Simulation summary

| Compound | System | Functional | Remark | BE(Ru 3d5/2) relative to the Fermi edge with single-line experimental calibration [eV] | ΔEB(Ru 3d5/2) relative to the substrate line [eV] |
|---|---|---|---|---|---|
| bare Ru(0001) | surface Ru atom (bonded to H and 9 Ru; level with the adsorbate-free surface's top heavy atom; one of 3 alike) beside reacted HCl (split into Cl (on Ru) and H (on Ru)), coverage 0.99 per nm² | RPBE ΔSCF on r²SCAN+rVV10 geometries | other products may be lower | 279.69 | -0.31 |